Computed values

DFT (PBEsol) predicts that the (10-10) face of hexagonal vanadium(III) nitride (VN) in P6<sub>3</sub>/mmc (9.5 Å thick film) (remark: doubtful: it includes the strain energy of another functional's geometry) has a surface energy σ of 2.35 J m⁻².